Computed values

r²SCAN run on KRb2InCl6 (space group #148) (remark: doubtful) finished: orientationally averaged effective hole mass (harmonic average) = 3.103 m_0
r²SCAN run on Mg3ZnO4 (space group #121) finished: E_form = -2.59 eV atom⁻¹